Computed values

crystal  case  theory  net magnetic moment [μB per atom]
MnBiSe2Br  film with its surfaces parallel to the (001) planes, thickness ~13 Å, Sb replacing the outermost Bi atoms  DFT (r2SCAN)  1.00